DFT results

[r2SCAN-D4//ωB97X-D3(BJ)] gas-phase dissociative ionization e⁻ + BMe2(SMe) → BMe(SMe)⁺ + CH3 + 2 e⁻ (remark: not checked against measurements): thermodynamic energy threshold E_thr at 0 K = 10.45 eV
[ωB97M-V//ωB97X-D3(BJ)] MoCl⁻ formation by electron attachment to gas-phase MoClBr with loss of a neutral bromine atom (remark: not checked against measurements; a ground state's spin is unsure): thermodynamic energy threshold E_thr at 0 K = 2.14 eV
[CCSD(T)//ωB97X-D3(BJ)] the gas-phase dissociative ionization e⁻ + C4H2 → CHCCC⁺ + H + 2 e⁻, parent molecule: butadiyne: thermodynamic energy threshold E_thr at 0 K = 15.84 eV
[PBE0-D3(BJ)//ωB97X-D3(BJ)] electron-induced dipolar dissociation of gaseous AlFI into F⁻ and AlI⁺ (remark: not checked against measurements): thermodynamic energy threshold E_thr at 0 K = 10.08 eV
[r2SCAN-D4//ωB97X-D3(BJ)] gas-phase dissociative electron attachment e⁻ + AlMe2(OPh) → AlMe(OPh)⁻ + CH3 (remark: not checked against measurements): thermodynamic energy threshold E_thr at 0 K = 1.97 eV
[CCSD(T)//ωB97X-D3(BJ)] gas-phase dissociative electron attachment e⁻ + GaHMeCl → GaHCl + CH3⁻ (remark: not checked against measurements): thermodynamic energy threshold E_thr at 0 K = 3.18 eV
[CCSD(T)//ωB97X-D3(BJ)] electron-induced dipolar dissociation of gaseous SiH2FI into H⁻ and SiHFI⁺ (remark: not checked against measurements): thermodynamic energy threshold E_thr at 0 K = 10.86 eV
[CCSD(T)//ωB97X-D3(BJ)] the gas-phase ion-pair formation e⁻ + CH2FCH=CH2 → C2H3⁺ + CH2F⁻ + e⁻, parent molecule: 3-fluoropropene (remark: not checked against measurements): thermodynamic energy threshold E_thr at 0 K = 12.75 eV
[r2SCAN-D4//ωB97X-D3(BJ)] gas-phase ion-pair formation e⁻ + Sn(allyl)2 → Sn(allyl)⁺ + allyl⁻ + e⁻ (remark: not checked against measurements): thermodynamic energy threshold E_thr at 0 K = 7.71 eV
[PBE0-D3(BJ)//ωB97X-D3(BJ)] gas-phase DEA pathway of MoO2Cl(NH2) with MoO2Cl⁻ as the ionic fragment and NH2 as the neutral fragment (remark: not checked against measurements; a ground state's spin is unsure): thermodynamic energy threshold E_thr at 0 K = 1.41 eV
[r2SCAN-D4//ωB97X-D3(BJ)] gas-phase dissociative ionization e⁻ + SnCl2(OEt) → SnCl(OEt) + Cl⁺ + 2 e⁻ (remark: not checked against measurements): thermodynamic energy threshold E_thr at 0 K = 15.04 eV
[r2SCAN-D4//ωB97X-D3(BJ)] gas-phase DEA channel MoO2Cl2(py) + e⁻ → O⁻ + MoOCl2(py), py: pyridine (remark: not checked against measurements; a ground state's spin is unsure): thermodynamic energy threshold E_thr at 0 K = 4.37 eV